PET-OMat-S (machine-learned potential) gives BAl3SbAs3 in #156 a frequency of the lowest Γ-point optical mode (negative values denote imaginary frequencies) of 44.49 cm-1.
MACE-MPA-0 (machine-learned potential) gives Cs3OsS4 in #139 (remark: doubtful: it relaxed to a cell whose proportions differ from the given one's by over 8%) a frequency of the lowest Γ-point optical mode (negative values denote imaginary frequencies) of -77.38 cm-1.
rVV10 gives C10H8BrSb3O2 in #11 a frequency of the lowest Γ-point optical mode (negative values denote imaginary frequencies) of -195.0 cm-1.
PBEsol gives Bi2CN2O2 in #194 a frequency of the lowest Γ-point optical mode (negative values denote imaginary frequencies) of 21.67 cm-1, an average electronic part of the relative permittivity of 6.587, a n∞ (orientational average) of 2.566 and a birefringence (ne − no) of 0.575.